First-principles data

## O vacancy near the amorphous Al₂O₃/amorphous InGaZnO₄ interface, 1.5 Å into the amorphous InGaZnO4 from interface 1
HISS results
remark: one site in one model; the glass itself may hold the carrier; a nearby site is lower; a lower state of another sort isn't counted; the carrier is trapped on other atoms nearby; a lower structure may be missing; the same calculation in HSE06 missed its lab check
transition level above valence band of amorphous InGaZnO4 (+2/0): 3.32 eV

## oxygen vacancy with incorporated nitrogen near the interface of amorphous SiO₂ on amorphous InGaZnO₄, model 2, 1.3 Å into the amorphous InGaZnO4 from interface 2
HISS results
remark: one site in one model; the passivant doesn't stay bonded at the defect; includes a wider rearrangement of the stack; an unsure charge correction; the same calculation in HSE06 missed its lab check
transition level above valence band of amorphous InGaZnO4 (+4/+3): 1.27 eV